Simulation summary

Calculations on a Zn atom (neighbours O at 1.94, 1.95, 1.97 and 1.99 Å; nearest metal Ga at 2.83 Å; 2.58 Å from the defect) at interstitial H (charge 0; as H on metal; nearest metals Zn at 1.8 Å, Zn at 1.8 Å, Zn at 2.0 Å, Zn at 2.6 Å and Ga at 2.8 Å) in a-GaZnO (Ga:Zn = 1:2) with DFT-r2SCAN (remark: a learned potential made the glass; the structure isn't a minimum in HSE06; the isotropic part lacks core polarization; this form is never the stable one in HSE06) yield a zinc-67 isotropic hyperfine constant of -7.6 MHz, a principal ⁶⁷Zn hyperfine coupling constant of smallest magnitude of -7.2 MHz, a ⁶⁷Zn hyperfine principal value (intermediate in magnitude) of -7.5 MHz and a principal ⁶⁷Zn HFCC (largest in magnitude) of -8.1 MHz.
Calculations on a Zn atom (neighbours O at 1.88, 1.91 and 1.95 Å; nearest metal Ga at 2.97 Å; 4.56 Å from the defect) at an O vacancy (charge +1; the missing O was bonded to 1 In, 2 Ga and 1 Zn; nearest metals Ga at 1.9 Å, Ga at 2.1 Å, In at 2.3 Å, Zn at 2.5 Å and Ga at 2.9 Å) in amorphous InGaZnO4 of low density (4.75 g/cm³) with LAK on r²SCAN geometries (remark: not checked against measurements; a learned potential made the glass; the isotropic part lacks core polarization; this form is never the stable one in HSE06) yield a zinc-67 isotropic hyperfine constant of 27.0 MHz, a principal ⁶⁷Zn hyperfine coupling constant of smallest magnitude of 26.1 MHz, a ⁶⁷Zn hyperfine principal value (intermediate in magnitude) of 26.8 MHz and a principal ⁶⁷Zn HFCC (largest in magnitude) of 28.2 MHz.
With HSE06 on r²SCAN geometries, we obtain for a Zn atom (neighbours O at 1.94, 2.01, 2.05 and 2.11 Å; H at 1.73 Å; nearest metal Zn at 2.84 Å; 1.73 Å from the defect) at interstitial H (charge 0; as H on metal; nearest metals Zn at 1.7 Å, Zn at 1.8 Å, Zn at 3.0 Å, Zn at 3.2 Å and Zn at 3.3 Å) in a-GaZnO (Ga:Zn = 1:5) (remark: a learned potential made the glass; the isotropic part lacks core polarization; this form is never the stable one in HSE06) a zinc-67 isotropic hyperfine constant of -38.1 MHz, a principal ⁶⁷Zn hyperfine coupling constant of smallest magnitude of -22.7 MHz, a ⁶⁷Zn hyperfine principal value (intermediate in magnitude) of -35.9 MHz and a principal ⁶⁷Zn HFCC (largest in magnitude) of -55.6 MHz.
With LAK on r²SCAN geometries, we obtain for a Zn atom (neighbours O at 1.92, 1.93 and 2.03 Å; H at 1.61 Å; nearest metal Zn at 2.64 Å; 1.61 Å from the defect) at an O vacancy holding two H (charge +1; as two H on metals; the missing O was bonded to 2 In and 2 Zn; nearest metals Zn at 1.8 Å, Zn at 2.4 Å, In at 2.5 Å, In at 2.6 Å and Zn at 2.7 Å) in a-InZnO (In:Zn = 1:3) (remark: a learned potential made the glass; the structure isn't a minimum in HSE06; the isotropic part lacks core polarization; this form is never the stable one in HSE06) a zinc-67 isotropic hyperfine constant of 23.5 MHz, a principal ⁶⁷Zn hyperfine coupling constant of smallest magnitude of 19.1 MHz, a ⁶⁷Zn hyperfine principal value (intermediate in magnitude) of 21.4 MHz and a principal ⁶⁷Zn HFCC (largest in magnitude) of 30.1 MHz.
Calculations on a Zn atom (neighbours O at 1.91, 1.93, 1.93 and 2.04 Å; nearest metal Zn at 2.90 Å; 3.13 Å from the defect) at interstitial H (charge 0; as H on metal; nearest metals Zn at 1.8 Å, Ga at 1.9 Å, Ga at 2.8 Å, Ga at 2.8 Å and Zn at 3.1 Å) in amorphous oxide with a metal composition of In:Ga:Zn = 1:3:2 with LAK on r²SCAN geometries (remark: a learned potential made the glass; the isotropic part lacks core polarization; this form is never the stable one in HSE06) yield a zinc-67 isotropic hyperfine constant of -15.3 MHz, a principal ⁶⁷Zn hyperfine coupling constant of smallest magnitude of -12.5 MHz, a ⁶⁷Zn hyperfine principal value (intermediate in magnitude) of -14.2 MHz and a principal ⁶⁷Zn HFCC (largest in magnitude) of -19.3 MHz.
Calculations on a Zn atom (neighbours O at 2.00, 2.06, 2.06, 2.12, 2.17 and 2.32 Å; nearest metal Zn at 2.95 Å; 3.95 Å from the defect) at interstitial H (charge 0; as H on metal; nearest metals Zn at 1.7 Å, In at 2.2 Å, Zn at 2.4 Å, Zn at 2.6 Å and Zn at 3.2 Å) in amorphous oxide with a metal composition of In:Ga:Zn = 1:1:2 with HSE06 on r²SCAN geometries (remark: a learned potential made the glass; the structure isn't a minimum in HSE06; the isotropic part lacks core polarization; this form is never the stable one in HSE06) yield a zinc-67 isotropic hyperfine constant of -0.9 MHz, a principal ⁶⁷Zn hyperfine coupling constant of smallest magnitude of 0.7 MHz, a ⁶⁷Zn hyperfine principal value (intermediate in magnitude) of -1.5 MHz and a principal ⁶⁷Zn HFCC (largest in magnitude) of -1.8 MHz.
Calculations on a Zn atom (neighbours O at 1.95, 1.96, 2.14 and 2.18 Å; nearest metal Zn at 2.91 Å; 1.96 Å from the defect) at an O vacancy (charge +1; the missing O was bonded to 4 Zn; nearest metals Zn at 1.9 Å, Zn at 2.0 Å, Zn at 2.3 Å, Zn at 2.5 Å and Zn at 2.6 Å) in amorphous oxide with a metal composition of In:Ga:Zn = 1:3:6 with LAK on r²SCAN geometries (remark: not checked against measurements; a learned potential made the glass; it may ionize in a larger cell; the isotropic part lacks core polarization; this form is never the stable one in HSE06) yield a zinc-67 isotropic hyperfine constant of 120 MHz, a principal ⁶⁷Zn hyperfine coupling constant of smallest magnitude of 113 MHz, a ⁶⁷Zn hyperfine principal value (intermediate in magnitude) of 115 MHz and a principal ⁶⁷Zn HFCC (largest in magnitude) of 131 MHz.
With HSE06 on r²SCAN geometries, we obtain for a Zn atom (neighbours O at 1.95, 1.96, 2.03 and 2.46 Å; nearest metal Zn at 3.01 Å; 2.07 Å from the defect) at an O vacancy holding one H (charge 0; as H on metal; the missing O was bonded to 2 Ga and 2 Zn; nearest metals Ga at 1.9 Å, Zn at 2.1 Å, Ga at 2.1 Å, Zn at 3.2 Å and Ga at 3.2 Å) in a-GaZnO (Ga:Zn = 2:1) (remark: not checked against measurements; a learned potential made the glass; the isotropic part lacks core polarization; this form is never the stable one in HSE06) a zinc-67 isotropic hyperfine constant of 50.9 MHz, a principal ⁶⁷Zn hyperfine coupling constant of smallest magnitude of 47.9 MHz, a ⁶⁷Zn hyperfine principal value (intermediate in magnitude) of 48.1 MHz and a principal ⁶⁷Zn HFCC (largest in magnitude) of 56.7 MHz.